Calculated properties

We ran r²SCAN on ZnGd₂O₄(3 1 1) surface (space group C2/m, monoclinic) (top layer half a plane of Gd₂ZnO, then half a plane of O, half a plane of O, half a plane of Gd₂ZnO and Gd₂ZnO) and found that its moment within spheres of topmost atoms (Gd) is 6.82 μB.
We ran r²SCAN on the (0 0 1) face of popovite (Cu₅O₁₀As₂) (top layer Cu, then O) and found that its moment within spheres of topmost atoms (Cu) is 0.54 μB.
When monoclinic vanadium ditelluride(2 0 -1) surface (space group C2/m, monoclinic) (top layer 2 Te, then Te) is calculated with r2SCAN+rVV10, the moment within spheres of topmost atoms (V) is 1.71 μB.
When α-gadolinium pyrosilicate(0 1 -1) surface (top layer 3 O, then O) is calculated with r²SCAN, the moment within spheres of topmost atoms (Gd) is 6.84 μB.